Simulation summary

optPBE-vdW gives Hf5FeS6 (P-31m) (remark: not the ground state; doubtful: the cell and its end members may not have kept one structure) a mixing enthalpy with respect to P63/mmc HfS and P63/mmc FeS of 19.99 meV per atom.

optPBE-vdW gives HfFe5S6 (P-31m) (remark: not the ground state; doubtful: the cell and its end members may not have kept one structure) a mixing enthalpy with respect to P63/mmc HfS and P63/mmc FeS of -34.96 meV per atom.

HSE06 gives HfFeS2 (P-31m) (remark: not the ground state; doubtful: the cell and its end members may not have kept one structure) a mixing enthalpy with respect to P63/mmc HfS and P63/mmc FeS of -209.0 meV per atom.